Within HSE06@PBE, tetragonal MgSnO2 (#99) is found to have a theoretical band gap E_g of 2.26 eV. Within HSE03, a nanosheet of SnBiSbTe4 is found to have a theoretical band gap E_g of 0.87 eV. Within HSE06@PBE, monoclinic Mg3Bi2S2Cl8 (#12) is found to have a theoretical band gap E_g of 3.00 eV. Within DFT-LDA, monoclinic ordered In0.5Ga0.5AlO3 (#8) (+0.5% uniaxial strain parallel to [001]) is found to have a theoretical band gap E_g of 2.71 eV.